Calculated properties

At the optB88-vdW level, NiCo2B (Pnma) (+2.25% biaxial strain in the (001) plane) shows a density of states within about 0.4 eV of the Fermi energy of 1.046 states/eV per atom, a spin polarisation in the vicinity of the Fermi level of -50.70 % and a highest spin magnetic moment among all atomic sites of 1.103 Bohr magnetons. According to DFT (LDA), Ti5NbN6 (P-3m1) has a density of states within about 0.4 eV of the Fermi energy of 0.400 states/eV per atom. At the SCAN level, TaNbW2Se8 (Pmm2) (-1.2% biaxial strain in the (010) plane) shows a density of states within about 0.4 eV of the Fermi energy of 0.340 states/eV per atom. According to optB88-vdW, Ta4S3Se5 (#6) (-0.5% biaxial strain in the (001) plane) (remark: doubtful) has a density of states within about 0.4 eV of the Fermi energy of 0.626 states/eV per atom. At the DFT-PBE level, CoAgGa (#156) (spins alternating (0001) planes) shows a density of states within about 0.4 eV of the Fermi energy of 0.878 states/eV per atom, a highest spin magnetic moment among all atomic sites of 1.205 Bohr magnetons and a ΔE vs. the FM-initialized calculation of 7.52 meV per Co atom. According to DFT-PBEsol, Zr2Fe3Ge (#194) (spins ferromagnetic) has a density of states within about 0.4 eV of the Fermi energy of 0.666 states/eV per atom, a spin polarisation in the vicinity of the Fermi level of -7.73 % and a highest spin magnetic moment among all atomic sites of 1.666 Bohr magnetons. According to SCAN, Pt8GeSi7 (Pm) has a density of states within about 0.4 eV of the Fermi energy of 0.239 states/eV per atom. At the r2SCAN+SOC level, NbWMo2S8 (Imm2) shows a density of states within about 0.4 eV of the Fermi energy of 0.208 states/eV per atom. At the DFT-PBEsol level, Fe7Co5Ni2 (#10) (-1% uniaxial strain along [001]) shows a density of states within about 0.4 eV of the Fermi energy of 0.898 states/eV per atom, a spin polarisation in the vicinity of the Fermi level of -63.68 %, a highest spin magnetic moment among all atomic sites of 2.677 Bohr magnetons, an energy relative to the unstrained structure of 0.247 meV/atom and a uniaxial stress (tension positive) of -0.666 GPa. According to PW91, Mg14WGa (#38) has a density of states within about 0.4 eV of the Fermi energy of 0.534 states/eV per atom. According to rev-vdW-DF2, In6P2As3Sb (#156) (+3% biaxial strain in the (0001) plane, other dimensions held) has a density of states within about 0.4 eV of the Fermi energy of 0.496 states/eV per atom. At the PBE+D3(BJ) level, AgSbOTe (#156) (at 2 GPa) shows a density of states within about 0.4 eV of the Fermi energy of 0.411 states/eV per atom. According to DFT-PBE, Ni2Pt2GeSi3 (#6) has a density of states within about 0.4 eV of the Fermi energy of 0.283 states/eV per atom. At the DFT-r2SCAN level, MgCu7S6Se2 (P3m1) shows a density of states within about 0.4 eV of the Fermi energy of 0.724 states/eV per atom. According to DFT-PBEsol, LiPdGaH6 (#163) has a density of states within about 0.4 eV of the Fermi energy of 0.129 states/eV per atom. According to DFT-r2SCAN, LiAgSbNi3O8 (#160) has a density of states within about 0.4 eV of the Fermi energy of 0.332 states/eV per atom, a spin polarisation in the vicinity of the Fermi level of 96.55 % and a highest spin magnetic moment among all atomic sites of 1.024 Bohr magnetons.